Calculated properties

Task: estimate the HSE06 hybrid DFT result for substitutional Fe on the Ga site complexed with substitutional Ca on the Ga site in wurtzite gallium nitride in P6₃mc, hexagonal (charge -1, spin 5/2, about Cs symmetry, nucleus: Ga with 4 N at 1.94 to 1.95 Å, 3.15 Å from the atom with the most spin, mean of 2 alike) (remark: the isotropic part lacks core polarization).
Answer: principal ⁶⁹Ga hyperfine value (smallest in size) 5.03 MHz, principal ⁶⁹Ga hyperfine value (middle in size) 5.84 MHz and principal ⁶⁹Ga hyperfine value (largest in size) 8.02 MHz

Q: What does HSE06 hybrid DFT give for substitutional Ca on the Ga site complexed with substitutional C on the O site in β-gallium(III) oxide (charge 0, spin 1/2, on the O site with 3 Ga at a mean 1.91 Å and the Ga site with 6 O at a mean 2.00 Å, about C1 symmetry, nucleus: Ga with 3 O at 1.84 to 1.87 Å and 1 C at 1.95 Å, 1.95 Å from the atom with the most spin) (remark: the isotropic part lacks core polarization)?
A: The principal ⁶⁹Ga hyperfine value (smallest in size) is -88.5 MHz, the principal ⁶⁹Ga hyperfine value (middle in size) is -112 MHz and the principal ⁶⁹Ga hyperfine value (largest in size) is -119 MHz.

Task: estimate the HSE06 hybrid DFT result for Pt at an interstitial site in zinc-blende gallium arsenide (charge +1, spin 1/2, about C1 symmetry, nucleus: Ga with 4 As at 2.41 to 2.75 Å and 1 Pt at 2.49 Å, 2.75 Å from the atom with the most spin) (remark: the isotropic part lacks core polarization).
Answer: principal ⁶⁹Ga hyperfine value (smallest in size) -25.4 MHz, principal ⁶⁹Ga hyperfine value (middle in size) -28.9 MHz and principal ⁶⁹Ga hyperfine value (largest in size) -38.4 MHz